Computed values

Calculations on the reaction O-H* + MoO2Cl2 → O-MoO2Cl* + HCl at a full inhibitor layer of aniline (bound by aniline + OH* → C6H6N* + H2O; 3.4 per nm²), less one molecule per cell, on amorphous SiO$_2$ with 4.1×10¹⁴ OH/cm² (1.45 nm² cell) with r2SCAN+rVV10 (remark: not checked against measurements; one patch of a glass that a learned potential made; the slab has a lower form) yield an E$_{TS}$ relative to the separated reactants of 0.23 eV, a barrier height measured from the adsorbed state of 0.98 eV, a reaction energy from the separated reactants to the adsorbed products of -0.14 eV and an E(separated products) − E(separated reactants) of 0.13 eV.